Calculated properties

non-crystalline Ga-Zn oxide of metal composition Ga:Zn = 5:1, O atom (bonded to 3 Ga; 3.82 Å from the defect) at interstitial H (charge -1; as H on metal; nearest metals Ga at 1.7 Å, Ga at 1.8 Å, Ga at 2.8 Å, Ga at 3.0 Å and Ga at 3.6 Å) | LAK on r2SCAN geometries (remark: such values missed their lab check; a learned potential made the glass; usually not the lowest form at this charge; includes a lasting rearrangement of the glass) | quadrupole coupling C_Q of ¹⁷O 4.63 MHz
reaction Al(N(CH3)2)* + H* → Al* + HN(CH3)2* on Al/Cu-terminated η2-CuAl(001) (axes b < c < a) | rev-vdW-DF2 (remark: the saddle is only one stage's, and another may be higher; a lower path, on which other bonds change too, may exist; DFT didn't follow the whole path) | Al-N distance in the transition state (breaking bond) 1.92 Å | N-H distance in the transition state (forming bond) 1.45 Å | magnitude of the transition state's imaginary frequency (rigid slab) 1258 cm-1 | zero-point correction to the forward barrier -0.05 eV
gas-phase protolysis Pt(CH3O)(CH3)(cod) + CH3OH → Pt(CH3O)2(cod) + CH4, cod: 1,5-cyclooctadiene | ωB97M-V//ωB97X-D3(BJ) | Eckart tunneling factor at the highest transition state (100 °C) 5.4 | Eckart tunneling factor at the highest transition state (200 °C) 2.5 | Eckart tunneling factor at the highest transition state (300 °C) 1.8 | Eckart tunneling factor at the highest transition state (400 °C) 1.5
shorted metal-ferroelectric-metal structure of Pca2_1 ZrO₂(001) with Ti-terminated TiN(111) as top and bottom electrodes, 8 cation planes thick, rock-salt TiN strained to fit the film, abrupt single-domain model, polarization counted from cubic fluorite, with 1/2 H added for each outermost cation at its top interface, polarized away from the top interface | PBEsol with a finer k-mesh on r2SCAN+rVV10 geometries (remark: not checked against measurements; includes any change in the interface's reconstruction) | energy change from the stoichiometric interface (relative to H2 at 0 K, uncorrected) -0.75 eV per H added